First-principles data

PBE gives HfZrGe2O8 (I-4, No. 82) (+3% biaxial strain in the (001) plane, other dimensions held) an electron effective mass of 0.81 m_e.
PBE predicts that KLaZr2O6 (P4/mmm, No. 123) (at 2.5 GPa) has an electron effective mass of 0.57 m_e.
r²SCAN predicts that InGaAlP3 (Cm, No. 8) (-4.5% uniaxial strain along [010]) (remark: doubtful) has an electron effective mass of 0.36 m_e.
GLLB-SC gives Ge4SSe3 (Pm) (+1% uniaxial strain along [001], other dimensions held) an electron effective mass of 0.28 m_e.
PBEsol gives InGaAl2P4 (Cm) (-4.5% biaxial strain in the (001) plane) an electron effective mass of 0.34 m_e.
rSCAN predicts that thortveitite-type In2Ge2O7 (C2/m) (at 12 GPa) has an electron effective mass of 0.28 m_e.
PBEsol gives La2LuAlO6 (C2/m, No. 12) an electron effective mass of 1.07 m_e.
RPBE+D3 gives Sb2Te2S (R3m, No. 160) an electron effective mass of 0.17 m_e.
LDA predicts that InGaSc2N4 (Pm, No. 6) has an electron effective mass of 0.21 m_e.
PBE predicts that cesium auride (CsAu) (Pm-3m, No. 221) (-0.75% uniaxial strain along [111]) has an electron effective mass of 0.27 m_e.
TPSS gives HfPtS4 (P2/m, No. 10) an electron effective mass of 0.43 m_e.
PBEsol+D3(BJ) predicts that CaF2 (Pnma) (-3% uniaxial strain along [010]) has an electron effective mass of 0.57 m_e.
PW91 predicts that CaB2PtO6 (R-3, No. 148) (+1.5% biaxial strain in the (10-10) plane) (remark: doubtful) has an electron effective mass of 2.78 m_e.
SCAN predicts that Ga2Al2P3As (Amm2, No. 38) (+5.4% shear strain between [001] and [010]) (remark: doubtful: the result may have an error that comes from the set-up or the analysis) has an electron effective mass of 0.35 m_e.
optB88-vdW predicts that a sheet of WMoTe4 has an electron effective mass of 0.44 m_e.
GFN1-xTB (tight binding) predicts that AlB5P6 (Cm, No. 8) (+1.6% uniaxial strain along [100]) has an electron effective mass of 0.16 m_e.
GLLB-SC predicts that BaPb2As2O8 (P1) (-1% biaxial strain in the (010) plane) has an electron effective mass of 0.57 m_e.
PBEsol gives SnSiO4 (Cmmm, No. 65) (+1.5% biaxial strain in the (010) plane, other dimensions held) an electron effective mass of 0.24 m_e.
PBE gives La2TiO5 (Pnma) an electron effective mass of 2.27 m_e.
PBEsol predicts that orthorhombic magnesium germanium nitride (+1% biaxial strain in the (001) plane) has an electron effective mass of 0.24 m_e.
PBEsol gives cubic aluminum arsenide (-1.6% biaxial strain in the (110) plane) (remark: doubtful: the result may have an error that comes from the set-up or the analysis) an electron effective mass of 0.32 m_e. In the lab, unstrained AlAs (F-43m) shows an electron mass of 0.35 m_e (density-of-states, approximate).
LDA gives Mg5S4Se (Imm2) an electron effective mass of 0.22 m_e.
PBE+D4 gives LiPO2H2 (C2/m) an electron effective mass of 1.02 m_e.
PBE gives In3AlP4 (P-43m, No. 215) (-1.2% biaxial strain in the (001) plane) an electron effective mass of 0.09 m_e.